DFT results

Within r2SCAN with HSE06 band edges, Al vacancy in Fe3Al2Si3 (P-1) (site 2i at 0.41 0.67 0.05) is found to have a charge-state transition level (0/−) referenced to the VBM of 0.01 eV, a charge-state transition level (0/−) under the CBM of 0.99 eV, a charge-state transition level (−/2−) referenced to the VBM of 0.02 eV, a charge-state transition level (−/2−) under the CBM of 0.98 eV, a charge-state transition level (2−/3−) referenced to the VBM of 0.04 eV and a charge-state transition level (2−/3−) under the CBM of 0.96 eV.
Te on I's site in La2GeI2 (R-3m) (in the growth that favours it most) was studied in r2SCAN+rVV10 with HSE06 band edges, where its formation energy at the VBM for charge state 0 equals 1.66 eV and its formation energy at the VBM for charge state -1 equals 1.71 eV.
The (110) face of Fe$_{4}$Ir (I4/m, No. 87) (Fe termination above Fe and Ir) was studied in r²SCAN, where its on-site magnetic moment μ of the outermost Fe atoms equals 3.26 μ_B and its on-site magnetic moment μ of the outermost Ir atoms equals 0.81 μ_B.
A vacancy on the oxygen sublattice in Bi$_{2}$Ca$_{2}$O$_{5}$ (P2$_{1}$/c, No. 14) (site 4e at 0.31 0.68 0.94) was studied in DD-RSH-CAM (remark: further charges may be stable; By its imaginary polar vibration the perfect crystal would distort at 0 K, and these numbers are for the undistorted form), where its charge-state transition level (2+/0) referenced to the VBM equals 2.51 eV and its charge-state transition level (2+/0) under the CBM equals 1.03 eV.
Within r2SCAN+rVV10 with HSE06 band edges, Mg3HgSe4 (P-43m) is found to have a p-type Fermi-level pinning energy relative to the valence band maximum of 0.34 eV and a depth of the n-type pinning level below E$_{C}$ of -0.17 eV.
Within r2SCAN+rVV10, a neutral Si vacancy in Ag2CdSiTe4 (I-42m) (Si-rich) is found to have an E$_{f}$ (unrelaxed) of 2.89 eV and a net moment change of 2.1 μ_B.
A vacancy on the arsenic sublattice in As$_{2}$CaGa$_{2}$ (R$\bar{3}$m, No. 166) (in the growth that favours it most) was studied in r2SCAN with HSE06 band edges, where its formation energy (E$_{F}$ = E$_{g}$/2) equals 1.60 eV.
A hydrogen interstitial defect in BO$_{12}$S$_{3}$Y (C2/c, No. 15) was studied in DD-RSH-CAM, where its charge-state transition level (+/−) referenced to the VBM equals 6.61 eV and its charge-state transition level (+/−) under the CBM equals 3.98 eV.
Within r2SCAN+U, the (011) surface of BaNd2CoO5 (Immm) (ending in half a plane of Ba over O) is found to have a surface relaxation Δz of the outer Ba atoms (relative to the slab center, outward positive) of -0.31 angstrom.
The (001) face of GaSY$_{3}$ (Cmcm, No. 63) (a half-occupied layer of YGa termination above Y) was studied in r2SCAN+rVV10, where its mean in-plane tensile surface stress equals 0.4 N/m.
Within r2SCAN with HSE06 band edges, Ta vacancy in Ta2Ni3S8 (Pbam) (remark: further charges may be stable) is found to have a charge-state transition level (+/0) referenced to the VBM of 0.32 eV, a charge-state transition level (+/0) under the CBM of 0.77 eV, a charge-state transition level (0/−) referenced to the VBM of 0.83 eV and a charge-state transition level (0/−) under the CBM of 0.26 eV.
A hydrogen interstitial defect paired with a lanthanum-for-aluminum substitution in α-aluminum(III) oxide (R$\bar{3}$c, No. 167) was studied in HSE06 (remark: shallow levels aren't counted), where its most negative thermodynamically stable charge state equals -1 e.